Simulation summary

compound; space group; system; theory; remark; result; experiment
Ca8 Rh1; Fm-3m, #225; (111)-oriented surface, 19.1 Å thick film; HISS; doubtful: it includes the strain energy of another functional's geometry; surface energy 0.4 J/m²; -
Bi1 Rh1 S1; P2_13, #198; substitutional Pb on the Bi site, 1 in every 8 substituted; PBEsol; -; "computed widest gap near the Fermi level 0.259 eV; computed gap between filled and empty levels 0.000 eV"; -
S5 Te1 Ti3; P31m, #157; -; vdW-DF-cx; -; density of states within about 0.4 eV of the Fermi level 0.326 states/eV per atom; -
As1 F5 O1 Rb2; I4mm, #107; (100)-oriented surface, 5.9 Å thick film; N12; -; ionization potential 6.1 eV; -
Nb1 S2; R-3m, #166; -; LDA; -; computed band gap 0.0 eV; Nb1 S2 (2H, P63/mmc): band gap = 0 eV (a metal, no gap)
PtNiAl3; P3m1; (11-20) surface, 6.2 Å film; PBEsol; -; surface energy 1.7 J/m²; -
As1 Fr1 Na2 S4; I-42m, #121; -; r²SCAN+D3(BJ); -; mean electron mass 0.85 electron masses; -
Pd4 Pt1; I4/m, #87; (110)-oriented surface, 13.0 Å thick film; MS-PBEl; doubtful: it includes the strain energy of another functional's geometry; surface energy 1.8 J/m²; -
Ni3 Pd1 Pt2; P3m1, #156; (11-20)-oriented surface, 5.3 Å thick film; PBEsol; -; "density of states within about 0.2 eV of the Fermi level 1.875 states/eV per atom; spin polarisation near the Fermi level -63.89 %; largest spin moment on one atom 0.952 μB"; -
TaIr2Ga; P4/mmm; neutral H interstitial, 32-atom cell, from the pure elements; TM; doubtful: it includes the strain energy of another functional's geometry; defect formation energy 0.1 eV; -
Al1 Sc2 Y1; P4mm, #99; -; PET-OMat-S (machine-learned potential); -; volume 24 Å³ per atom; -
Ag1 Ho1 Te2; P-42_1m, #113; (001)-oriented surface, 9.3 Å thick film; PBEsol; -; net moment 1.0 μB per atom; -